Ti4CN3 [R-3m], (0001) in-plane biaxial strain of +3%, no out-of-plane cell relaxation by PBEsol -> density of states N(E) averaged over approximately EF ± 0.2 eV 0.394 states/eV per atom, strain energy Es 34.45 meV per atom, mean in-plane stress (negative in compression) 18.42 GPa